First-principles data

Q: What does the RPA on a second structure type (on r²SCAN's orbitals) give for magnesium polonide (F-43m, No. 216) (type: rock salt)?
A: The RPA relative energy of the rock-salt structure is 45 meV/atom.